Simulation summary

compound, space group, case, method, Λ_median of heat-carrying phonons [nm], median group velocity of heat-carrying phonons [km/s], median lifetime of the phonons responsible for heat conduction [ps]
Ca3Mg2Cu2P4, P-3m1, at 600 K, DFT (r2SCAN), 11, 3.1, 3.8
Ca2MgAsP, Cmc21, at 300 K, DFT (r2SCAN), 28, 2.8, 9.2
α-magnesium pyrovanadate, -, at 300 K, DFT (r2SCAN), 52, 3.8, 10
barium monoferrite, Cmc21, at 600 K, r2SCAN+U, 18, 2.5, 6.2